Task: estimate the PBEsol+DMFT result for HfTaNbC₃ (P3m1) (+1.2% (112̄0) biaxial strain).
Answer: largest lasting moment of a d shell in the paramagnet 0.056 μB, largest instantaneous moment of a d shell 1.656 μB and mass enhancement of the quasiparticles 1.026